We ran MACE-MPA-0 (machine-learned potential) on Ge2Si3O10 (C2, monoclinic) and found that its frequency of the lowest Γ-point optical mode (negative values denote imaginary frequencies) is 34.22 cm^-1.